zinc-blende gallium phosphide [No. 216], neutral gallium vacancy, calculated in a cell of 32 atoms / DFT-PBEsol (remark: doubtful: the moment doesn't fit the electron count, so bands are partly filled on this k-mesh) / net spin magnetisation per cell 1.889 μB / largest local spin magnetic moment μ_spin 0.163 μB